{"formula": "gas-phase reaction SiCl3(NiPr2) → SiCl3(NHiPr) + propene", "xc": "PBE0-D3(BJ)", "remark": "not checked against measurements", "molar enthalpy of reaction, Δ_rH_m, at 298 K [kJ mol⁻¹]": 67.7, "molar reaction entropy Δ_rS_m at 298 K and 1 bar [J/(mol K)]": 201}
{"formula": "interstitial hydrogen in amorphous Ga2O3", "case": "defect charge -1, Ga–H bond of 1.57 Å, H to nearest O 2.48 Å", "xc": "r2SCAN meta-GGA", "remark": "a learned potential made the glass; this method's wavenumbers just missed their lab check", "highest-frequency H vibrational mode (harmonic) [cm-1]": 1886, "Bader charge of H [e]": -0.40}
{"formula": "CaCu5", "sg": "P6/mmm", "xc": "RPBE", "remark": "not checked against measurements", "squared Drude plasma frequency (ħω_p)² along a [eV²]": 28.2, "c-axis Drude plasma energy squared [eV²]": 61.8}
{"formula": "AlN", "sg": "P6_3mc", "case": "ordered alloy with Ga on 1 of 2 Al sites, B4 (wurtzite) lattice, electrically neutral P3m1 cell of AlGaN2, layered ordering with all-Ga (0001) planes, [-12-10] shear deformation on (10-10), all other stresses held at zero", "xc": "DFT (PBEsol)", "remark": "not checked against measurements; earlier instabilities weren't tested", "ideal shear strength (ISS) taken as the first peak in true stress [GPa]": 18.3, "engineering shear strain γ at the ideal shear strength [%]": 24.5, "relative change in theoretical shear strength compared with the undoped material [%]": 8.9}
{"formula": "gaseous RhF2(NH2)", "case": "name: amidodifluororhodium", "xc": "PBE0-D3(BJ)//ωB97X-D3(BJ)", "remark": "a ground state's spin is unsure", "relative electronic energy of the singlet (triplet = 0) [eV]": 0.10}
{"formula": "oxygen interstitial (O_i) in amorphous In-Zn oxide with In:Zn = 2:1", "case": "at a site where it rests at charge 0 as a peroxide ion, with O bonded to In at 2.21 Å, In at 2.27 Å, In at 2.27 Å, and O bonded to In at 2.09 Å, In at 2.36 Å, In at 2.64 Å, Fermi level at the conduction band minimum, against ½O2", "xc": "HISS", "remark": "a learned potential made the glass; not checked against measurements, and a related check on crystals missed; a single hole may be bound too weakly; one site in one model", "formation energy of the defect in the -1 charge state [eV]": 0.23}
{"formula": "β-Ga2O3:In (C2/m) with [In] = 1.6×10²¹ cm⁻³ (4.17% of the Ga sites)", "case": "periodic array of neutral dopants, site beside 6 O, at the undoped r2SCAN lattice, a competing form, moved to the site beside 4 O, site symmetry m", "xc": "r2SCAN meta-GGA", "remark": "not checked against measurements", "energy relative to the preferred form with site symmetry m [eV]": 0.65, "mean In nearest-neighbour bond length [Å]": 2.002, "length of the shortest bond to indium [Å]": 1.983, "maximum In–ligand bond length [Å]": 2.014, "magnitude of the In off-centring from the lattice site [Å]": 0.05}
{"formula": "orthorhombic Pca2₁ HfO2", "case": "(111) thin film, -1% biaxial misfit strain, collective polarization reversal with the roles of the polar and spacer layers interchanged", "xc": "DFT (PBEsol)", "remark": "the same calculation in r2SCAN+rVV10 missed its lab check; another path to the same state is lower; real films switch at far lower fields", "forward-switching intrinsic E_c, from the steepest gradient of the energy–polarization path [MV/cm]": 15.7, "backward intrinsic coercive field (maximum-slope estimate from the switching path) [MV/cm]": 15.7}
{"formula": "tetragonal P4mm BaTiO3(001) ferroelectric capacitor with Pt(001) electrodes under short-circuit boundary conditions", "case": "13 cation planes thick, ending in TiO2, fcc Pt strained to fit the film, abrupt single-domain model, planes counted from the interface that the polarization points away from", "xc": "r²SCAN+rVV10", "remark": "not checked against measurements", "average Bader charge of the cations in cation plane 13 [e]": 2.13}
{"formula": "gaseous InBr", "case": "name: indium monobromide", "xc": "ωB97M-V//ωB97X-D3(BJ)", "In 5p character of the added electron's orbital in the geometry-optimised anion [%]": 93, "excess-electron orbital RMS radius (optimised anion) [Å]": 2.7}
{"formula": "Cu2O(100) with 5.6 bridging OH per nm² (a model of copper's native oxide)", "case": "reaction HfCp(OMe)3 → Hf(C5H5)(OMe)2* + OMe* (with one of the surface's OH pulled off it and onto the Hf, so that the unit has no bond to the surface; HfCp(OMe)3 = (cyclopentadienyl)trimethoxohafnium), 1.43 nm² cell", "xc": "HSE06-D3(BJ)//r²SCAN+rVV10", "remark": "r2SCAN+rVV10 missed its lab check on barriers", "surface reaction barrier starting from the adsorbed state [eV]": 0.57, "TS energy relative to separated reactants [eV]": -0.75}
{"formula": "Mo(CH3C(CH2)(CH3)N)((CH3)3CN) adsorbed on Si-terminated hexagonal MoSi2(10-11)", "xc": "r²SCAN+rVV10//rev-vdW-DF2", "remark": "the same calculation in rev-vdW-DF2 missed its lab check", "E_f (vs. Mo(s), CH4(g), NH3(g), H2(g)) [eV]": 5.17}